Calculated properties

formula  symmetry  case  method  remark  result  measured
Ti3Cu2  No. 139  -  hybrid DFT (HSE06)  -  average volume per atom 15 Å^3/atom  -
rhombohedral perovskite potassium metaniobate  -  (11-20)-plane biaxial strain: +1%  r2SCAN+D3(BJ)  -  low-frequency dielectric constant 33  unstrained KNbO3 (Amm2): static permittivity 700 (293 K, approximate value)
TiAl3-type TaNi3  -  -  WC  -  density of states N(E) averaged over approximately E_F ± 0.2 eV 0.375 states/eV per atom; Fermi-surface average of v_F 4.373 10⁵ m/s  -
Pb7Sn3  No. 12  +2% biaxial strain in (001), no Poisson relaxation  DFT (r2SCAN)  doubtful  E_strained − E_unstrained 7.806 meV/atom  -
Nb5Cu  No. 65  -  hybrid DFT (HSE06)  -  calculated band gap 0.0 eV  -
CuAl2-type AgIn2  -  0.5 GPa  HISS  without LO-TO splitting  ω_max(Γ) 185 cm^-1  -
Ta3In  Cmmm  -  r2SCAN+SOC  -  average volume per atom 19 Å^3/atom  -
CsKAg2ZrS4  No. 3  -  hybrid DFT (HSE06)  doubtful: it includes the strain energy of another functional's geometry  alloy formation enthalpy from the C222 parent compounds K2Ag2ZrS4 and Cs2Ag2ZrS4 0.592 meV/atom  -
BaAlGeF  No. 129  -  SG4  -  calculated band gap 0.0 eV  -
WMoRh2  Pmmm  -  hybrid DFT (HSE06)  -  ΔH_f -0.2 eV per atom  -
ordered Zn0.25Cd0.25Hg0.5S  No. 82  -  CAM-B3LYP  -  Voigt–Reuss–Hill shear modulus 24.27 GPa; Hill-averaged Young's modulus 64.83 GPa; frequency of the highest optical mode at Γ in the computed cell 305.6 cm^-1; alloy formation enthalpy from the I-42d parent compounds CdHgS2 and ZnHgS2 3.014 meV/atom; isotropic Poisson ratio (VRH) 0.336; polycrystalline longitudinal sound velocity 4.032 km/s  -
YCoF6  No. 148  -  DFT-LDA  -  magnetic moment per atom 0.5 μB/atom  -